DFT results

Formula, Case, Method, Remark, Stable charge across the gap of Si [e]
an O vacancy with added Cl near the interface of HfO2/SiO2 on Si(001), "0.1 Å into the amorphous SiO2 from interface 1, the upper (001) face of Si against SiO2", HISS, one site in one model; shallow levels aren't counted; the passivant doesn't stay bonded at the defect; its depth differs with its charge, -1
interstitial O near the interfaces of the Hf0.5Zr0.5O2/SiO2 stack on Si(001), "0.9 Å into the amorphous SiO2 from interface 1, the upper (001) face of Si against SiO2, bonded to 2 Si at charge +1, bonded to 2 Si at charge -2", HISS, one site in one model; shallow levels aren't counted; the defect moves or rebonds away from this site; its depth differs with its charge, -2
near-interface H interstitial in Si3N4/Si(111), "2.4 Å into the Si from interface 1, bonded to 1 Si at charge +1, bonded to 1 Si at charge -1", DFT (r2SCAN), one site in one model; shallow levels aren't counted, 1
Si vacancy with added 4 H near the interface of Si4O5N2 on Si(001), 3.4 Å into the Si from interface 1, HISS, one site in one model; shallow levels aren't counted, 0.00